{"formula": "Y2RhSi3", "sg": "P63/mmc, No. 194", "case": "Hf_Y (next to 12 Si), on 1 of 8 sublattice sites", "xc": "r2SCAN", "substitution energy [eV]": 1.13}
{"formula": "Hf2MnIn", "sg": "P4/mmm, No. 123", "case": "(110) slab, thickness t = 6.6 Å", "xc": "r2SCAN", "work function [eV]": 4.46}
{"formula": "PbClBr", "sg": "Pnma", "case": "(110) surface, 3.9 Å film", "xc": "r2SCAN", "surface energy [J/m²]": 0.17}
{"formula": "InAl5N5As", "sg": "P3m1, No. 156", "case": "Pb_In, on 1 of 4 sublattice sites", "xc": "HSE06", "density of states within about 0.4 eV of the Fermi level [states/eV per atom]": 0.061}
{"formula": "Ag2GeS3", "sg": "Cmc21", "xc": "HSE06", "median energy of the optical transitions [eV]": 6.524}
{"formula": "ordered GeS0.25Se0.75", "sg": "P21, No. 4", "case": "Sb_Ge (site 4 of 4), on 1 of 16 sublattice sites", "xc": "SG4", "remark": "doubtful: it includes the strain energy of another functional's geometry", "substitution energy [eV]": 0.59}
{"formula": "Heusler MnFe2Si", "xc": "PBEsol", "remark": "doubtful: the average over energy may be far from the value at the Fermi level itself, and can even change the other way", "spin polarisation near the Fermi level [%]": 84.15}
{"formula": "NiPd5C2", "sg": "C2, No. 5", "xc": "PET-OMat-S (machine-learned potential)", "bulk modulus [GPa]": 153}
{"formula": "Sn8Si7C", "sg": "Cm, No. 8", "case": "neutral Sn_i, supercell of 48 atoms", "xc": "PBEsol", "largest shift of a host atom [Å]": 1.912}
{"formula": "Ga6Al2P5Sb3", "sg": "R3m", "case": "neutral Al vacancy (site 2 of 2), 48-atom cell, from the pure elements", "xc": "optB88-vdW", "remark": "doubtful: it includes the strain energy of another functional's geometry", "formation energy [eV]": 1.31}
{"formula": "NbRh", "case": "(001) film, about 11 Å thick, with Zr for the outermost Nb", "xc": "BLYP", "work function [eV]": 3.67}
{"formula": "W6Ag", "sg": "C2/m, No. 12", "case": "(110) slab, thickness t = 8.1 Å", "xc": "EAM (force field)", "surface energy [J/m²]": 2.76}
{"formula": "Sr5CaO6", "sg": "C2/m, No. 12", "case": "P_O (site 2 of 2), on 1 of 24 sublattice sites", "xc": "vdW-DF", "remark": "doubtful: it includes the strain energy of another functional's geometry", "substitution energy [eV]": 6.88}
{"formula": "corundum-type gallium oxide", "case": "(0001) slab, thickness t = 6.7 Å", "xc": "LDA", "surface energy [J/m²]": 1.27}
{"formula": "NbTi2Te6", "sg": "C2/m", "xc": "MS-PBEl", "density of states within about 0.4 eV of the Fermi level [states/eV per atom]": 0.542}
{"formula": "orthorhombic perovskite yttrium indium oxide", "case": "Hg_In, on 1 of 8 sublattice sites", "xc": "HSE06", "substitution energy [eV]": 5.08}
{"formula": "CaAg2Ga", "sg": "Pnma", "case": "(100) surface, 7.7 Å film", "xc": "LDA", "work function [eV]": 3.14}
{"formula": "LiZrMn2Se6", "sg": "P-3m1", "xc": "rVV10", "density of states within about 0.4 eV of the Fermi level [states/eV per atom]": 0.503, "spin polarisation near the Fermi level [%]": 21.98, "largest spin moment on one atom [μB]": 3.455}
{"formula": "ordered NbSe1.75S0.25", "sg": "P3m1, No. 156", "xc": "LDA", "remark": "doubtful: it includes the strain energy of another functional's geometry", "energy of mixing from NbSe2 and NbS2 in the P-3m1 structure [meV/atom]": 0.998}
{"formula": "SrPt2CuSi2", "sg": "P-3m1, No. 164", "case": "(10-10) slab, thickness t = 7.2 Å", "xc": "r2SCAN+SOC", "remark": "doubtful: it includes the strain energy of another functional's geometry", "surface energy [J/m²]": 1.64}
{"formula": "zirconium monosulfide", "sg": "P4/nmm, No. 129", "xc": "r2SCAN", "density of states within about 0.4 eV of the Fermi level [states/eV per atom]": 0.575}
{"formula": "Fe3RuAl12", "sg": "Amm2", "xc": "r2SCAN", "median energy of the optical transitions [eV]": 2.882, "energy of mixing from FeAl3 and RuAl3 in the P42/mnm structure [meV/atom]": 4.406}
{"formula": "KCr3O8", "sg": "P-1, No. 2", "case": "neutral V_O (site 2 of 3), supercell of 36 atoms", "xc": "HSE06", "theoretical widest gap near the Fermi level [eV]": 1.925, "theoretical gap between filled and empty levels [eV]": 1.925, "net spin moment of the cell [μB]": 11, "largest spin moment on one atom [μB]": 2.514}
{"formula": "Zr2NiCu", "sg": "P21/m, No. 11", "case": "(010) slab, thickness t = 8.3 Å", "xc": "LDA", "work function [eV]": 4.07}
{"formula": "Ga4BAs4Sb", "sg": "R3m", "case": "(11-20) surface, 7.9 Å film", "xc": "BEEF-vdW", "remark": "doubtful: it includes the strain energy of another functional's geometry", "surface energy [J/m²]": 0.34}
{"formula": "Rh2MoO6", "sg": "P42/mnm, No. 136", "case": "(001) slab, thickness t = 4.5 Å", "xc": "HISS", "remark": "doubtful", "electron affinity [eV]": 4.04}
{"formula": "GeSiC", "sg": "I41md", "case": "(110) surface, 5.9 Å film", "xc": "r2SCAN", "mean distance to the nearest neighbour [Å]": 1.876, "distance between the film's outermost nuclei [Å]": 5.006, "shortest distance between two atoms [Å]": 1.760}
{"formula": "wurtzstannite copper zinc silicon selenide", "case": "C_Si, on 1 of 4 sublattice sites", "xc": "HSE06", "remark": "doubtful: it includes the strain energy of another functional's geometry", "substitution energy [eV]": 4.31}
{"formula": "Ba2In", "sg": "Pnma", "case": "(100) surface, 15.7 Å film", "xc": "r2SCAN", "density of states within about 0.2 eV of the Fermi level [states/eV per atom]": 1.277}
{"formula": "hexagonal Ti3Sn", "case": "(10-11) slab, thickness t = 3.4 Å", "xc": "HSE06", "theoretical band gap [eV]": 0.00}
{"formula": "Li3Ba2NbN4", "sg": "C2/c", "case": "neutral Ba vacancy, 60-atom cell", "xc": "AM05", "theoretical widest gap near the Fermi level [eV]": 2.413, "theoretical gap between filled and empty levels [eV]": 0.000}
{"formula": "Ru3IrCo3", "sg": "P3m1", "xc": "LDA", "remark": "doubtful", "density of states within about 0.4 eV of the Fermi level [states/eV per atom]": 1.119, "spin polarisation near the Fermi level [%]": -7.56, "largest spin moment on one atom [μB]": 1.598}